{"compound": "Cd3Zn3Te2S2Se2", "space_group": "Cm", "method": "HSE", "average bond length from S to its 4 closest atoms [Å]": 2.486, "average bond length from Te to its 4 closest atoms [Å]": 2.700}